First-principles data

Q: What does DFT (r2SCAN) give for orthorhombic Nb$_{4}$V$_{2}$Si$_{5}$ (#72)?
A: The work of adhesion to Cu(001) by r2SCAN is 3.02 J/m² and the wetting ratio with Cu(001) by r2SCAN is 0.865.